Simulation summary

| formula | symmetry | method | result |
|---|---|---|---|
| RaPb₂S₃ | Immm | r2SCAN+rVV10 | electrons per atom (filled shells, Pb 6s) 2.0; band centre from the valence band top (filled shells, Pb 6s) -6.99 eV; electrons per atom (filled shells, Pb 6p) 1.6; electrons per atom (filled shells, S 3p) 4.9; band centre from the valence band top (filled shells, S 3p) -1.84 eV |
| LiCo₂Ge | Fm-3m | DFT (r2SCAN) | interband ε2 (0.5 eV) 51; interband ε2 (0.75 eV) 30; interband ε2 (1 eV) 26; interband ε2 (1.25 eV) 26; interband ε2 (1.5 eV) 24; interband ε2 (2 eV) 19 |
| Li₂CaNpS₄ | I-4m2 | r2SCAN shifted to the HSE06 gap | calculated onset above band gap 0.06 eV; onset of direct absorption at 10 per μm 3.29 eV; direct absorption at 589 nm 0.00 per μm; efficiency of an ideal solar cell 0.5 μm thick by direct absorption 13.8 % |
| GdBi₂O₄Cl | P4/mmm | DFT (r2SCAN) | elastic constant (C11) 175 GPa; elastic constant (C12) 91.9 GPa; elastic constant (C13) 31.3 GPa; elastic constant (C33) 89.1 GPa; elastic constant (C44) 20.7 GPa; elastic constant (C66) 86.1 GPa |
| Tl₂VBr₅Cl | I4mm | r2SCAN+U+rVV10 | hole mass (in the ab plane) 1.4 m_e; hole mass (along c) 1.0 m_e |
| VNi₆In | P4/mmm | DFT (r2SCAN) | bulk modulus 203 GPa |
| Zr₂TeSe₃ | C2/m | r2SCAN+rVV10 shifted to the HSE06 gap | calculated onset above band gap 0.55 eV; onset of direct absorption at 10 per μm 1.28 eV; direct absorption at 589 nm 53 per μm; efficiency of an ideal solar cell 0.5 μm thick by direct absorption 6.1 % |
| Hf₆Fe₅Co | Immm | DFT (r2SCAN) | nearest neighbours (Hf–Fe) 2.70 Å; nearest neighbours (Hf–Co) 2.73 Å |